B3 beryllium selenide; WC; calculated smallest valence-to-conduction band gap at the same k-point: 4.072 eV [observed: smallest direct gap 5.5 eV (zincblende, direct gap at zone centre)]
Ba2CuO2F (R-3m); r2SCAN; enthalpy of formation: -2.58 eV/atom
Y2Ir2Cu (Immm); r2SCAN; density of states N(E) averaged over approximately E$_F$ ± 0.2 eV: 0.557 states/eV per atom; isotropically averaged Drude plasma energy: 3.960 eV; orientation-averaged ρλ product: 15.95 10⁻¹⁶ Ω m²
Zn$_4$BeS$_5$ (I$\bar{4}$m2, no. 119), +2.4% biaxial strain in the (001) plane; r2SCAN; static ε$_r$: 8.7